Sr3Bi2 (R-3)
functional: r²SCAN+rVV10
remark: may be too low, without LO-TO splitting
highest phonon frequency: 149 cm-1

Ba<sub>2</sub>Cu<sub>3</sub>VS<sub>6</sub> (C2/c, #15)
functional: DFT-r2SCAN
highest phonon frequency: 499 cm-1
highest longitudinal phonon frequency at gamma: 499 cm-1
mean phonon frequency: 183 cm-1
Debye temperature of the mean phonon frequency: 351 K
widest phonon gap: 66 cm-1
zero point energy: 34.1 meV/atom

FeInF<sub>6</sub> (P-31c, #163)
functional: r²SCAN+U
highest phonon frequency: 626 cm-1
highest longitudinal phonon frequency at gamma: 625 cm-1
mean phonon frequency: 282 cm-1
Debye temperature of the mean phonon frequency: 540 K
widest phonon gap: 52 cm-1
zero point energy: 52.4 meV/atom

PdSiS<sub>3</sub> (C2/m, #12)
functional: r²SCAN+rVV10
highest phonon frequency: 584 cm-1
highest longitudinal phonon frequency at gamma: 582 cm-1
mean phonon frequency: 276 cm-1
Debye temperature of the mean phonon frequency: 529 K
widest phonon gap: 48 cm-1
zero point energy: 51.3 meV/atom

MgMoTeO6 (P21212)
functional: r²SCAN+rVV10
highest phonon frequency: 986 cm-1
highest longitudinal phonon frequency at gamma: 986 cm-1
mean phonon frequency: 378 cm-1
Debye temperature of the mean phonon frequency: 725 K
widest phonon gap: 130 cm-1
zero point energy: 70.3 meV/atom

two-layer pseudowollastonite (CaSiO3) (C2/c)
functional: DFT-r2SCAN
highest phonon frequency: 1172 cm-1
mean phonon frequency: 449 cm-1
Debye temperature of the mean phonon frequency: 862 K
widest phonon gap: 173 cm-1
zero point energy: 83.6 meV/atom
isochoric specific heat at 298 K: 0.738 J/(g K)
lab value: CaSiO3 (wollastonite, P-1): Debye temperature 594 K (from elastic constants)

SrNi<sub>2</sub>Al<sub>9</sub> (P6/mmm, #191)
functional: DFT-r2SCAN
highest phonon frequency: 468 cm-1
mean phonon frequency: 229 cm-1
Debye temperature of the mean phonon frequency: 439 K
widest phonon gap: 124 cm-1
zero point energy: 42.6 meV/atom
isochoric specific heat at 298 K: 0.597 J/(g K)

Na2BaTiO4 (I-42m)
functional: DFT-r2SCAN
highest phonon frequency: 777 cm-1
highest longitudinal phonon frequency at gamma: 777 cm-1
mean phonon frequency: 303 cm-1
Debye temperature of the mean phonon frequency: 582 K
widest phonon gap: 226 cm-1
zero point energy: 56.4 meV/atom

ScSe<sub>2</sub> (C2/m, #12)
functional: DFT-r2SCAN
highest phonon frequency: 302 cm-1
highest longitudinal phonon frequency at gamma: 302 cm-1
mean phonon frequency: 157 cm-1
Debye temperature of the mean phonon frequency: 301 K
widest phonon gap: 0 cm-1
zero point energy: 29.1 meV/atom

NiBi<sub>2</sub> (C2/m, #12)
functional: r²SCAN+rVV10
highest phonon frequency: 215 cm-1
mean phonon frequency: 99 cm-1
Debye temperature of the mean phonon frequency: 190 K
widest phonon gap: 17 cm-1
zero point energy: 18.5 meV/atom
isochoric specific heat at 298 K: 0.153 J/(g K)

half-Heusler LiMgBi (F-43m)
functional: r²SCAN+rVV10
highest phonon frequency: 339 cm-1
highest longitudinal phonon frequency at gamma: 279 cm-1
mean phonon frequency: 179 cm-1
Debye temperature of the mean phonon frequency: 343 K
widest phonon gap: 91 cm-1
zero point energy: 33.3 meV/atom

Ca2GaSbO6 (P21/c)
functional: DFT-r2SCAN
highest phonon frequency: 757 cm-1
mean phonon frequency: 350 cm-1
Debye temperature of the mean phonon frequency: 672 K
widest phonon gap: 49 cm-1
zero point energy: 65.2 meV/atom
isochoric specific heat at 298 K: 0.526 J/(g K)

Cr<sub>4</sub>SiSe<sub>8</sub> (F-43m, #216)
functional: DFT-r2SCAN
remark: may be too low, without LO-TO splitting
highest phonon frequency: 367 cm-1

SrRuOsO6 (P312)
functional: DFT-r2SCAN
highest phonon frequency: 655 cm-1
mean phonon frequency: 355 cm-1
Debye temperature of the mean phonon frequency: 682 K
widest phonon gap: 104 cm-1
zero point energy: 66.1 meV/atom
isochoric specific heat at 298 K: 0.360 J/(g K)

Bi<sub>2</sub>O<sub>2</sub>(C<sub>4</sub>O<sub>4</sub>) (C2/m, #12)
functional: r²SCAN+rVV10
highest phonon frequency: 1818 cm-1
mean phonon frequency: 540 cm-1
Debye temperature of the mean phonon frequency: 1035 K
widest phonon gap: 367 cm-1
zero point energy: 100.4 meV/atom
isochoric specific heat at 298 K: 0.341 J/(g K)

potassium trithioantimonate(III) (K<sub>3</sub>SbS<sub>3</sub>) (P2<sub>1</sub>3, #198)
functional: r²SCAN+rVV10
highest phonon frequency: 346 cm-1
highest longitudinal phonon frequency at gamma: 346 cm-1
mean phonon frequency: 148 cm-1
Debye temperature of the mean phonon frequency: 284 K
widest phonon gap: 77 cm-1
zero point energy: 27.5 meV/atom

AlCrSe<sub>3</sub> (Pnma, #62)
functional: DFT-r2SCAN
highest phonon frequency: 410 cm-1
mean phonon frequency: 199 cm-1
Debye temperature of the mean phonon frequency: 382 K
widest phonon gap: 59 cm-1
zero point energy: 37.0 meV/atom
isochoric specific heat at 298 K: 0.360 J/(g K)

B<sub>3</sub>AsO<sub>6</sub> (C2, #5)
functional: DFT-r2SCAN
highest phonon frequency: 1541 cm-1
highest longitudinal phonon frequency at gamma: 1541 cm-1
mean phonon frequency: 623 cm-1
Debye temperature of the mean phonon frequency: 1195 K
widest phonon gap: 97 cm-1
zero point energy: 115.9 meV/atom

BaCr<sub>2</sub>O<sub>4</sub> (Pmmn, #59)
functional: r²SCAN+U
highest phonon frequency: 655 cm-1
mean phonon frequency: 360 cm-1
Debye temperature of the mean phonon frequency: 691 K
widest phonon gap: 11 cm-1
zero point energy: 67.0 meV/atom
isochoric specific heat at 298 K: 0.436 J/(g K)

Nd3TaO7 (C2221)
functional: DFT-r2SCAN
highest phonon frequency: 843 cm-1
highest longitudinal phonon frequency at gamma: 843 cm-1
mean phonon frequency: 313 cm-1
Debye temperature of the mean phonon frequency: 600 K
widest phonon gap: 61 cm-1
zero point energy: 58.2 meV/atom

Sn<sub>2</sub>OF<sub>5</sub> (C2/m, #12)
functional: DFT-r2SCAN
highest phonon frequency: 744 cm-1
mean phonon frequency: 282 cm-1
Debye temperature of the mean phonon frequency: 540 K
widest phonon gap: 94 cm-1
zero point energy: 52.4 meV/atom
isochoric specific heat at 298 K: 0.475 J/(g K)

Y<sub>2</sub>Ag<sub>2</sub>Se<sub>3</sub>S (Cm, #8)
functional: DFT-r2SCAN
highest phonon frequency: 300 cm-1
highest longitudinal phonon frequency at gamma: 300 cm-1
mean phonon frequency: 130 cm-1
Debye temperature of the mean phonon frequency: 250 K
widest phonon gap: 0 cm-1
zero point energy: 24.2 meV/atom

Pb<sub>2</sub>Ge(SeO<sub>3</sub>)<sub>4</sub> (P2<sub>1</sub>/c, #14)
functional: DFT-r2SCAN
highest phonon frequency: 833 cm-1
mean phonon frequency: 348 cm-1
Debye temperature of the mean phonon frequency: 667 K
widest phonon gap: 41 cm-1
zero point energy: 64.7 meV/atom
isochoric specific heat at 298 K: 0.365 J/(g K)

Mg<sub>2</sub>ZnO<sub>3</sub> (P-3m1, #164)
functional: DFT-r2SCAN
highest phonon frequency: 689 cm-1
highest longitudinal phonon frequency at gamma: 689 cm-1
mean phonon frequency: 357 cm-1
Debye temperature of the mean phonon frequency: 685 K
widest phonon gap: 0 cm-1
zero point energy: 66.4 meV/atom

Y<sub>2</sub>MnSnO<sub>6</sub> (R3, #146)
functional: r²SCAN+U
highest phonon frequency: 629 cm-1
highest longitudinal phonon frequency at gamma: 626 cm-1
mean phonon frequency: 322 cm-1
Debye temperature of the mean phonon frequency: 619 K
widest phonon gap: 10 cm-1
zero point energy: 60.0 meV/atom

Hg<sub>2</sub>OCl (C2/c, #15)
functional: DFT-r2SCAN
highest phonon frequency: 585 cm-1
highest longitudinal phonon frequency at gamma: 584 cm-1
mean phonon frequency: 174 cm-1
Debye temperature of the mean phonon frequency: 334 K
widest phonon gap: 75 cm-1
zero point energy: 32.4 meV/atom

Ag<sub>2</sub>CdGeTe<sub>3</sub>Se (Cm, #8)
functional: r²SCAN+rVV10
remark: may be too low, without LO-TO splitting
highest phonon frequency: 252 cm-1

K4CdAs2 (R-3m)
functional: r²SCAN+rVV10
highest phonon frequency: 276 cm-1
highest longitudinal phonon frequency at gamma: 276 cm-1
mean phonon frequency: 103 cm-1
Debye temperature of the mean phonon frequency: 198 K
widest phonon gap: 53 cm-1
zero point energy: 19.2 meV/atom

KBiP2Se6 (P21)
functional: r²SCAN+rVV10
highest phonon frequency: 524 cm-1
highest longitudinal phonon frequency at gamma: 524 cm-1
mean phonon frequency: 170 cm-1
Debye temperature of the mean phonon frequency: 326 K
widest phonon gap: 115 cm-1
zero point energy: 31.6 meV/atom

Tm(OH)2Cl (P21/m)
functional: r²SCAN+rVV10
highest phonon frequency: 3714 cm-1
highest longitudinal phonon frequency at gamma: 3714 cm-1
mean phonon frequency: 748 cm-1
Debye temperature of the mean phonon frequency: 1435 K
widest phonon gap: 2786 cm-1
zero point energy: 139.2 meV/atom

SrMn<sub>2</sub>S<sub>4</sub> (Fdd2, #43)
functional: DFT-r2SCAN
remark: may be too low, without LO-TO splitting
highest phonon frequency: 369 cm-1

Ca<sub>2</sub>CuF<sub>8</sub> (C2/m, #12)
functional: DFT-r2SCAN
remark: has imaginary modes; may be too low, without LO-TO splitting
highest phonon frequency: 709 cm-1